Calculated properties

Zn at the (10-11)[1-210] symmetric tilt grain boundary in hcp Ru, substituting for Ru, 2.53 solute atoms per nm² by r2SCAN => min. Zn-Ru interatomic distance, d_min 2.55 Å, Bader charge of the Zn solute 0.27 e, expansion normal to the boundary relative to the clean boundary -0.02 Å